Simulation summary

DFT-HSE06 run on CaZn2Sn (Fm-3m) finished: bulk elastic modulus = 43 GPa
PET-OMat-S (machine-learned potential) run on MgYNi2Ga2 (P-3m1) finished: bulk elastic modulus = 91 GPa
DFT-PBEsol run on BaSrGeTe5 (P1) finished: bulk elastic modulus = 29 GPa
SG4 run on ordered Ba3Mg0.5Zn0.5Se4 (#155) finished: bulk elastic modulus = 38 GPa
EAM (force field) run on Fe3NiCo2 (Cmmm) (remark: doubtful: it relaxed to a cell whose proportions differ from the given one's by over 8%) finished: bulk elastic modulus = 167 GPa
DFT-PBEsol run on rock-salt indium monotelluride finished: bulk elastic modulus = 49 GPa; vs experiment: bulk modulus 69.7 GPa (6-coordinate)
DFT-PBEsol run on magnesium platinum phosphide (MgPtP) (#187) finished: bulk elastic modulus = 109 GPa
DFT-PBEsol run on gadolinium rubidium thallium sulfide (Gd3RbTl2S6) (#12) finished: bulk elastic modulus = 48 GPa
DFT-PBEsol run on CdCo3Al2 intermetallic (#123) finished: bulk elastic modulus = 173 GPa
PET-OMAD-S (machine-learned potential) run on InPS3 (#71) finished: bulk elastic modulus = 19 GPa
PET-MAD-S 1.6 (machine-learned potential) run on sodium gallium iodide (Na4GaI5) (#12) finished: bulk elastic modulus = 17 GPa
MACE-MPA-0 (machine-learned potential) run on tin lead germanide (Sn8PbGe) (#83) (remark: doubtful: it relaxed to a cell whose proportions differ from the given one's by over 8%) finished: bulk elastic modulus = 51 GPa
DFT-PBEsol run on TiRu2Ni (P4/mmm) finished: bulk elastic modulus = 255 GPa
DFT-PBEsol run on Ba2SrCl6 (P-62m) finished: bulk elastic modulus = 40 GPa
SevenNet-0 (machine-learned potential) run on ordered Hf0.5Zr1.5O (#12) (remark: doubtful: it relaxed to a cell whose proportions differ from the given one's by over 8%) finished: bulk elastic modulus = 127 GPa
DFT-PBEsol run on titanium gold boride (TiAuB) (#164) finished: bulk elastic modulus = 181 GPa
SevenNet-0 (machine-learned potential) run on Zr2CO (#166) finished: bulk elastic modulus = 197 GPa
DFT-HSE06 run on HfCuIn intermetallic (#186) finished: bulk elastic modulus = 110 GPa
DFT-PBEsol run on cesium gold telluride (CsAuTe3) (#15) finished: bulk elastic modulus = 18 GPa
DFT-HSE06 run on La2MgCd (P4/mmm) finished: bulk elastic modulus = 38 GPa
DFT-PBEsol run on CoAuNi intermetallic (#107) finished: bulk elastic modulus = 201 GPa
DFT-PBEsol run on strontium lead sulfide (SrPb3S4) (#65) finished: bulk elastic modulus = 58 GPa
DFT-PBEsol run on HfCuSiP (#129) finished: bulk elastic modulus = 157 GPa
GFN1-xTB (tight binding) run on Pb3SnSeTe3 (#123) finished: bulk elastic modulus = 98 GPa
rVV10 run on vanadium selenide (V3Se2) (#139) finished: bulk elastic modulus = 69 GPa
PET-OMAD-S (machine-learned potential) run on barium magnesium sulfide (BaMg2S3) (#71) finished: bulk elastic modulus = 56 GPa
PET-MAD-S 1.6 (machine-learned potential) run on Zn2HfO4 (Pbam) finished: bulk elastic modulus = 172 GPa
DFT (LDA) run on YAlO2S (#99) finished: bulk elastic modulus = 132 GPa
DFT-PBEsol run on LaAgSn intermetallic (#216) finished: bulk elastic modulus = 70 GPa
PET-OMat-S (machine-learned potential) run on cesium iridium selenide (CsIrSe2) (#160) finished: bulk elastic modulus = 54 GPa
PET-MAD-S 1.6+D3(BJ) (machine-learned potential) run on ordered Hf0.5Zr0.5RhSb (#160) finished: bulk elastic modulus = 144 GPa
EAM (force field) run on Ti3W5 intermetallic (#65) finished: bulk elastic modulus = 231 GPa